Computed values

compound	space group	case	theory	calculated band gap [eV]
Ga6TeSe2S3	-	2D sheet, +0.8% uniaxial strain along the shortest lattice vector	PBEsol	1.82
GeSn3S5Se3	Pm	-0.8% biaxial strain in the (001) plane	r2SCAN	0.67